Computed values

1. PdGeS3, gold at the palladium position in a sheet, substituted fraction x = 1/4: DFT (r2SCAN) (remark: doubtful) work function 5.13 eV
2. Cu2ZnO3 (space group Pmmn), (100) surface, thickness t = 5.9 Å: r2SCAN+rVV10 work function 4.64 eV
3. LaYNi4Sn2 (space group P-6m2), (11-20) surface, thickness t = 4.3 Å: hybrid DFT (HSE06) work function 3.17 eV
4. WCu4Al3, slab model of the (110) surface, thickness ~8 Å, Pt replacing the outermost Al atoms: BEEF-vdW work function 4.95 eV
5. RuB (space group I4_1md), (110) surface, thickness t = 9.0 Å: WC work function 4.13 eV
6. CaRuCuSi2 (space group I-4m2), (100) surface, thickness t = 9.9 Å: DFT (r2SCAN) work function 4.02 eV
7. 9R Li (space group R-3m), (0001) surface, thickness t = 7.4 Å: DFT (PBEsol) work function 3.44 eV; vs measured: Li (phase not stated): work function 2.9 eV (polycrystal, flagged as not well substantiated, field emission)
8. Cr3CN (space group Cmcm), (110) surface, 5.3 Å film: v2-sregTM work function 4.26 eV
9. LaRuNiGa2 (space group P4/nmm), (100) surface, thickness t = 8.7 Å: hybrid DFT (HSE06) work function 3.77 eV
10. PdSe (space group P4_2/mmc), (101) surface, thickness t = 12.7 Å: DFT (r2SCAN) work function 5.37 eV
11. Y2HfGa2, slab model of the (100) surface, with a thickness of about 14 Å, orientation given in the ordered crystal's own axes: DFT (r2SCAN) work function 3.29 eV
12. La3PAs2 (space group Immm), (001) surface, 19.3 Å film: BEEF-vdW work function 3.77 eV